DFT (PBEsol) gives scandium niobate (space group C2/m, monoclinic) a formation enthalpy of -3.18 eV atom⁻¹.
hybrid DFT (HSE06) gives Na2Ag2Br3I (space group P4/mmm, tetragonal) a formation enthalpy of -1.06 eV atom⁻¹.
DFT (PBEsol) predicts that Hf4InB2P (space group P-6m2) has a formation enthalpy of -0.70 eV atom⁻¹.
RPA@r²SCAN predicts that Ni3Pb (space group Pm-3m, cubic) has a formation enthalpy of 0.10 eV atom⁻¹.
SevenNet-0+D3(BJ) (machine-learned potential) gives Sr3AlO4F (space group I4/mcm, tetragonal) a formation enthalpy of -3.21 eV atom⁻¹.
DFT (PBEsol) predicts that KGeO3 (space group P4mm, tetragonal) has a formation enthalpy of -1.37 eV atom⁻¹.
DFT (PBEsol) predicts that YAgTe2 (space group P2/m, monoclinic) has a formation enthalpy of -0.89 eV atom⁻¹.
DFT (r2SCAN) predicts that GaB3AsBi3 (space group Cm, monoclinic) has a formation enthalpy of 0.51 eV atom⁻¹.
DFT (PBEsol) predicts that Ta7In (space group Fm-3m, cubic) has a formation enthalpy of 0.18 eV atom⁻¹.
LAK predicts that TiV2C (space group Cmcm, orthorhombic) (remark: doubtful: it includes the strain energy of another functional's geometry) has a formation enthalpy of -0.41 eV atom⁻¹.
hybrid DFT (HSE06) gives MoNb2AlC2 (space group P3m1) (remark: doubtful: it includes the strain energy of another functional's geometry) a formation enthalpy of -0.47 eV atom⁻¹.
MACE-MPA-0 (machine-learned potential) predicts that DyRuSi3 (space group I4mm, tetragonal) has a formation enthalpy of -0.66 eV atom⁻¹.
r²SCAN+SOC predicts that Mg2ZrRh4Ge (space group P4/mmm, tetragonal) has a formation enthalpy of -0.75 eV atom⁻¹.
MACE-MPA-0 (machine-learned potential) gives LaZrCo2Ge2 (space group P-3m1) a formation enthalpy of -0.66 eV atom⁻¹.
DFT (LDA) gives GaNbO4 (space group I-4) a formation enthalpy of -2.49 eV atom⁻¹.
DFT (PBEsol) predicts that Ta2Ru (space group I4/mcm, tetragonal) has a formation enthalpy of -0.09 eV atom⁻¹.